First-principles data

Formula, Symmetry, Case, Method, Remark, E_surf [J/m²]
Ni2P2O7, "C2/m, No. 12", "(110)-oriented surface, 14.9 Å film", vdW-DF-cx, not the ground state; doubtful: it includes the strain energy of another functional's geometry, 0.8
Ba2N, "R-3m, No. 166", "(10-11)-oriented surface, 6.7 Å film", r²SCAN, -, 0.3
Pt4AgCu5, P4/mmm, "(101) surface, 8.1 Å film", optPBE-vdW, doubtful: it includes the strain energy of another functional's geometry, 1.7
FeNiCu2, "P4mm, No. 99", "(110)-oriented surface, 7.1 Å film", GGA-PBEsol, -, 2.2
Ga4BAs4Sb, "R3m, No. 160", "(11-20)-oriented surface, 7.9 Å film", PET-OMat-S (machine-learned potential), -, 0.3
K2HSBr, "P21/m, No. 11", "(010)-oriented surface, 9.6 Å film", HSE, -, 0.2
IrSb2, "P21/c, No. 14", "(001)-oriented surface, 9.1 Å film", r²SCAN, -, 1.1
Ag2SnS2Te, "Cmc21, No. 36", "(100)-oriented surface, 6.1 Å film", GAM, doubtful: it includes the strain energy of another functional's geometry, 0.2